Task: estimate the DFT (PBEsol) result for tetragonal SrPbS2 (space group P4/mmm) (remark: without LO-TO splitting).
Answer: highest zone-center phonon 214 cm⁻¹

Task: estimate the PET-OMat-S (machine-learned potential) result for tetragonal Rh2PtSn (space group P4/mmm) (remark: without LO-TO splitting).
Answer: highest zone-center phonon 202 cm⁻¹